Simulation summary

- ScMnCo4Al2(10-11) surface (R-3m): DFT-r2SCAN vacuum work function 4.07 eV
- Ti4GeN3(10-10) surface (P6_3/mmc): DFT-r2SCAN vacuum work function 3.12 eV
- ZrNb6(70-71) surface (R-3): DFT-r2SCAN vacuum work function 3.71 eV
- LuHf7NiRh4Ir3Bi8(11-20) surface (R3m), no spin: r2SCAN+rVV10 vacuum work function 4.04 eV
- NdCuSb2 (P4/nmm), (101) surface: DFT-r2SCAN vacuum work function 4.40 eV
- Sc3SbTe2 (Immm), (010) surface: r2SCAN+rVV10 vacuum work function 3.46 eV
- PrMo2Si2C(001) surface (P4/mmm), another cut: DFT-r2SCAN vacuum work function 2.75 eV
- Li2TlAl(110) surface (F-43m): DFT-r2SCAN vacuum work function 4.00 eV